Simulation summary

r²SCAN run on spinel Si3N4, neutral Si vacancy (VSi) (4-fold site), 28-atom host supercell (remark: doubtful: the cell, or its vacuum, may be too small for this result) finished: average outward displacement of the defect's nearest neighbors = 0.318 Å, largest displacement of a host atom = 0.333 Å
rev-vdW-DF2 run on ordered W0.75Mo0.25Te2 (space group Pmm2), neutral W vacancy (VW) (site 1 of 3), 24-atom host supercell finished: average outward displacement of the defect's nearest neighbors = -0.077 Å, largest displacement of a host atom = 0.266 Å
r²SCAN run on TiVGe4 (space group F222), neutral Ti-on-vanadium antisite (Ti_V), 36-atom host supercell finished: average outward displacement of the defect's nearest neighbors = 0.021 Å, largest displacement of a host atom = 0.031 Å
PBEsol run on In2GaAl2N5 (space group R3m), neutral In-on-Al antisite (InAl) (site 1 of 2), 30-atom host supercell finished: average outward displacement of the defect's nearest neighbors = 0.205 Å, largest displacement of a host atom = 0.220 Å
r²SCAN run on stannite-type Cu2CdSnTe4, neutral Cd vacancy (VCd), 32-atom host supercell finished: average outward displacement of the defect's nearest neighbors = -0.225 Å, largest displacement of a host atom = 0.227 Å
PBE run on CaZrIn3Sn3 (space group P4mm), neutral Ca vacancy (VCa), 32-atom host supercell finished: average outward displacement of the defect's nearest neighbors = -0.105 Å, largest displacement of a host atom = 0.221 Å
PBE run on Cu (space group I4/mmm), neutral lattice vacancy (VCu), -0.8% biaxial strain in the (001) plane, 27-atom supercell finished: average outward displacement of the defect's nearest neighbors = -0.026 Å, largest displacement of a host atom = 0.032 Å
r²SCAN run on Al3Sn (space group I4/mmm), neutral Sn vacancy, 32-atom cell finished: average outward displacement of the defect's nearest neighbors = -0.208 Å, largest displacement of a host atom = 1.151 Å
PBEsol run on HgZn3Se2Te2 (space group Pmm2), neutral Zn vacancy (VZn) (site 3 of 3), 32-atom host supercell finished: average outward displacement of the defect's nearest neighbors = -0.169 Å, largest displacement of a host atom = 0.259 Å
PBEsol run on Ga3AlN3As (space group P3m1), neutral Ga vacancy (VGa) (next to 4 N), 32-atom host supercell finished: average outward displacement of the defect's nearest neighbors = 0.140 Å, largest displacement of a host atom = 0.568 Å
PBE run on MgZnO2 (space group R3m), neutral Zn-on-Mg antisite, under +3% of biaxial strain in the (0001) plane ({111} on the underlying cubic axes), 28-atom cell finished: average outward displacement of the defect's nearest neighbors = 0.015 Å, largest displacement of a host atom = 0.019 Å
PBE run on YScIn2N4 (space group R-3m), neutral Sc-on-Y antisite (ScY), 32-atom host supercell finished: average outward displacement of the defect's nearest neighbors = -0.068 Å, largest displacement of a host atom = 0.068 Å
r²SCAN run on K6Si2O7 (space group P21/c), neutral K vacancy (VK) (site 2 of 3), 30-atom host supercell finished: average outward displacement of the defect's nearest neighbors = 0.157 Å, largest displacement of a host atom = 0.439 Å
PBEsol run on GaAl2As2Sb (space group P3m1), neutral Ga vacancy (VGa), 24-atom host supercell finished: average outward displacement of the defect's nearest neighbors = -0.303 Å, largest displacement of a host atom = 0.604 Å
r²SCAN run on ZrNbC2 (space group R-3m), neutral Nb vacancy (VNb), 28-atom host supercell finished: average outward displacement of the defect's nearest neighbors = 0.115 Å, largest displacement of a host atom = 0.127 Å
r²SCAN run on Ti4Nb3Al9 (space group P4/mmm), neutral Al vacancy (VAl) (next to 8 Al and 4 Ti), 32-atom host supercell finished: average outward displacement of the defect's nearest neighbors = 0.000 Å, largest displacement of a host atom = 0.054 Å